crystal	case	theory	remark	thermodynamic threshold (T = 0 K) [eV]
the gas-phase dissociative electron attachment e⁻ + MoFCl → MoCl + F⁻	-	ωB97M-V//ωB97X-D3(BJ)	not checked against measurements	1.77
dissociative electron attachment to gas-phase SiCl(OSiH₃) yielding Si(OSiH₃)⁻ + Cl	-	PBE0-D3(BJ)//ωB97X-D3(BJ)	not checked against measurements	3.74
gas-phase dissociative electron attachment e⁻ + PH(NMe2) → P(NMe2) + H⁻	-	r2SCAN-D4//ωB97X-D3(BJ)	not checked against measurements	2.50
gas-phase dissociative ionization e⁻ + IrCp(CO)(NMe3) → Ir(CO)(NMe3) + Cp⁺ + 2 e⁻	-	B2GP-PLYP-D3(BJ)//ωB97X-D3(BJ)	not checked against measurements	11.37
dissociation of an isolated CF₃CF₂CH₃ molecule into CH₃CFCF₃ and F⁻ upon capture of a free electron	parent molecule: 1,1,1,2,2-pentafluoropropane	CCSD(T)//ωB97X-D3(BJ)	not checked against measurements	1.76
gas-phase dissociative ionization e⁻ + SnHMe → SnMe + H⁺ + 2 e⁻	-	B2GP-PLYP-D3(BJ)//ωB97X-D3(BJ)	not checked against measurements	16.08
gas-phase dissociative ionization e⁻ + SnH2(NHMe2) → SnH(NHMe2) + H⁺ + 2 e⁻	-	ωB97M-V//ωB97X-D3(BJ)	not checked against measurements	16.24
gas-phase dissociative ionization e⁻ + HfCl2(NMe2) → HfCl(NMe2)⁺ + Cl + 2 e⁻	-	ωB97M-V//ωB97X-D3(BJ)	not checked against measurements	11.81
gas-phase dissociative electron attachment e⁻ + MgCp(SMe) → Mg(SMe)⁻ + Cp	-	PBE0-D3(BJ)//ωB97X-D3(BJ)	not checked against measurements	2.11
the gas-phase dissociative electron attachment e⁻ + RuCpCl(CO)2 → RuCp(CO)2⁻ + Cl	-	B2GP-PLYP-D3(BJ)//ωB97X-D3(BJ)	not checked against measurements	1.18
the gas-phase ion-pair formation e⁻ + OsOF3 → OsOF2⁺ + F⁻ + e⁻	-	r2SCAN-D4//ωB97X-D3(BJ)	not checked against measurements	10.30
the gas-phase dissociative ionization e⁻ + WEtCl5 → WEtCl4 + Cl⁺ + 2 e⁻	-	r2SCAN-D4//ωB97X-D3(BJ)	not checked against measurements	15.23